La4AgAuN (Cmcm) by DFT-r2SCAN => ⟨V_Bader⟩(La) 25.4 Å³, ⟨V_Bader⟩(Ag) 38.2 Å³, ⟨V_Bader⟩(Au) 39.9 Å³, ⟨V_Bader⟩(N) 15.1 Å³
InZnNaCl₄ (P2₁/m) by r²SCAN+rVV10 => ⟨V_Bader⟩(Na) 9.7 Å³, ⟨V_Bader⟩(Zn) 11.9 Å³, ⟨V_Bader⟩(In) 30.2 Å³, ⟨V_Bader⟩(Cl) 32.1 Å³